Simulation summary

ωB97X-D3(BJ) predicts that the transition state of the gas-phase abstraction Ru(cod)(CO)3 + O → Ru(cyclo[CH2CH2CHCHCH2CHCHCH])(CO)3 + OH (triplet path; cod: 1,5-cyclooctadiene) has a C-H distance (breaking bond) of 1.28 Å, a C-H Mayer bond order (breaking bond) of 0.57, a O-H distance (forming bond) of 1.23 Å and a O-H Mayer bond order (forming bond) of 0.43.
ωB97X-D3(BJ) gives the reactant complex of the gas-phase abstraction Ir(acac)(cod) + CH3 → Ir(CH3C(O)CHC(CH2)O)(cod) + CH4 (doublet; acac: acetylacetonate, cod: 1,5-cyclooctadiene) a C-H distance (bond that the reaction breaks) of 1.10 Å, a C-H Mayer bond order (bond that the reaction breaks) of 0.95, a C-H distance (bond that the reaction forms) of 4.45 Å and a C-H Mayer bond order (bond that the reaction forms) of 0.00.
ωB97X-D3(BJ) gives the gas-phase abstraction Ru(cod)(CO)3 + CH3 → Ru(cyclo[CH2CH2CHCHCH2CHCHCH])(CO)3 + CH4 (cod: 1,5-cyclooctadiene) a C-H distance (reacting bond in the first reactant) of 1.10 Å, a C-H Mayer bond order (reacting bond in the first reactant) of 0.94, a Hirshfeld charge on the Ru in the first reactant of 0.27 e and a Hirshfeld charge on the C at the reaction site in the first reactant of -0.07 e.
ωB97X-V gives the product complex of the gas-phase abstraction Ru(chd)(CO)3 + O → Ru(cyclo[CH2CHCHCHCHCH])(CO)3 + OH (triplet; chd: 1,3-cyclohexadiene) a C-H distance (bond that the reaction breaks) of 6.08 Å, a C-H Mayer bond order (bond that the reaction breaks) of 0.00, a O-H distance (bond that the reaction forms) of 0.96 Å and a O-H Mayer bond order (bond that the reaction forms) of 0.97.
ωB97X-D3(BJ) predicts that the reactant complex of the gas-phase abstraction Ir(Me-amd)(CO)2 + CH3 → Ir(CH3NC(CH2)NCH3)(CO)2 + CH4 (doublet; Me-amd: N,N'-dimethylacetamidinate) has a C-H distance (bond that the reaction breaks) of 1.10 Å, a C-H Mayer bond order (bond that the reaction breaks) of 0.93, a C-H distance (bond that the reaction forms) of 2.92 Å and a C-H Mayer bond order (bond that the reaction forms) of 0.02.
ωB97X-D3(BJ) predicts that the reactant complex of the gas-phase abstraction Rh(C2H4)2(acac) + Br → Rh(CH3C(O)CHC(CH2)O)(C2H4)2 + HBr (doublet; acac: acetylacetonate) has a C-H distance (bond that the reaction breaks) of 1.10 Å, a C-H Mayer bond order (bond that the reaction breaks) of 0.95, a Br-H distance (bond that the reaction forms) of 4.37 Å and a Br-H Mayer bond order (bond that the reaction forms) of 0.00.
ωB97X-D3(BJ) gives the gas-phase abstraction Co(EtCp)2 + OH → Co(cyclo[C(CH2CH2)CHCHCHCH])(EtCp) + H2O a C-H distance (reacting bond in the first reactant) of 1.10 Å, a C-H Mayer bond order (reacting bond in the first reactant) of 0.97, a Hirshfeld charge on the Co in the first reactant of 0.11 e and a Hirshfeld charge on the C at the reaction site in the first reactant of -0.12 e.
ωB97X-D3(BJ) predicts that the gas-phase abstraction Ru(acac)3 + OH → Ru(CH3C(O)CHC(CH2)O)(acac)2 + H2O (acac: acetylacetonate) has a C-H distance (reacting bond in the first reactant) of 1.10 Å, a C-H Mayer bond order (reacting bond in the first reactant) of 0.96, a Hirshfeld charge on the Ru in the first reactant of 0.57 e and a Hirshfeld charge on the C at the reaction site in the first reactant of -0.11 e.
ωB97X-D3(BJ) predicts that the gas-phase abstraction Ru(PhEt)(chd) + F → Ru(cyclo[C(CHCH3)CHCHCHCHCH])(chd) + HF (PhEt: ethylbenzene, chd: 1,3-cyclohexadiene) has a C-H distance (reacting bond in the first reactant) of 1.10 Å, a C-H Mayer bond order (reacting bond in the first reactant) of 0.94, a Hirshfeld charge on the Ru in the first reactant of 0.32 e and a Hirshfeld charge on the C at the reaction site in the first reactant of -0.07 e.
ωB97X-D3(BJ) gives the transition state of the gas-phase abstraction Cu(P(CH3)3)(acac) + O → Cu(CH3C(O)CHC(CH2)O)(P(CH3)3) + OH (triplet path; acac: acetylacetonate) a C-H distance (breaking bond) of 1.32 Å, a C-H Mayer bond order (breaking bond) of 0.55, a O-H distance (forming bond) of 1.24 Å and a O-H Mayer bond order (forming bond) of 0.44.
ωB97X-D3(BJ) gives the transition state of the gas-phase oxidative addition Pt(acac)2 + CH4 → PtH(acac)2(CH3) (singlet path, step 1 of 2; acac: acetylacetonate) a C-H distance (bond that the reaction breaks) of 1.12 Å, a C-H Mayer bond order (bond that the reaction breaks) of 0.88, a Pt-C distance (bond that the reaction forms) of 2.57 Å, a Pt-C Mayer bond order (bond that the reaction forms) of 0.21, a Pt-H distance (bond that the reaction forms) of 2.04 Å and a Pt-H Mayer bond order (bond that the reaction forms) of 0.12.
ωB97X-D3(BJ) predicts that the reactant complex of the gas-phase abstraction Sc(Me-amd)3 + OH → Sc(CH3NC(CH3)NCH2)(Me-amd)2 + H2O (doublet; Me-amd: N,N'-dimethylacetamidinate) has a C-H distance (bond that the reaction breaks) of 1.10 Å, a C-H Mayer bond order (bond that the reaction breaks) of 0.92, a O-H distance (bond that the reaction forms) of 3.42 Å and a O-H Mayer bond order (bond that the reaction forms) of 0.00.
ωB97X-D3(BJ) gives the transition state of the gas-phase abstraction Sc(acac)3 + CH3 → Sc(CH3C(O)CHC(CH2)O)(acac)2 + CH4 (doublet path; acac: acetylacetonate) a C-H distance (breaking bond) of 1.29 Å, a C-H Mayer bond order (breaking bond) of 0.56, a C-H distance (forming bond) of 1.40 Å and a C-H Mayer bond order (forming bond) of 0.49.
ωB97X-D3(BJ) predicts that the transition state of the gas-phase abstraction Ru(MeCp)2 + O → Ru(cyclo[C(CH2)CHCHCHCH])(MeCp) + OH (triplet channel) has a C-H distance (breaking bond) of 1.25 Å, a C-H Mayer bond order (breaking bond) of 0.64, a O-H distance (forming bond) of 1.29 Å and a O-H Mayer bond order (forming bond) of 0.40.